{"compound": "WTaTe4", "space_group": "Cmm2", "method": "OFR2", "density of electronic states g(E) within roughly 0.2 eV on either side of the Fermi level [states/eV per atom]": 0.536}
{"compound": "Nb6MnMg", "space_group": "Pm-3", "system": "-2.4% uniaxial strain along [111], other dimensions held", "method": "DFT-PBEsol", "density of electronic states g(E) within roughly 0.2 eV on either side of the Fermi level [states/eV per atom]": 0.711, "elastic strain energy [meV per atom]": 6.914, "uniaxial stress (tension positive) [GPa]": -5.695}
{"compound": "Sr2Pt4Si3", "space_group": "I-4m2", "system": "-2% (100) biaxial strain", "method": "DFT-PBEsol", "density of electronic states g(E) within roughly 0.2 eV on either side of the Fermi level [states/eV per atom]": 0.589, "elastic strain energy [meV per atom]": 8.233, "⟨σ∥⟩ (tension positive) [GPa]": -3.486}
{"compound": "SnPtS2Te2", "space_group": "P2/m", "system": "+2.4% (001) biaxial strain", "method": "SCAN", "density of electronic states g(E) within roughly 0.2 eV on either side of the Fermi level [states/eV per atom]": 0.116}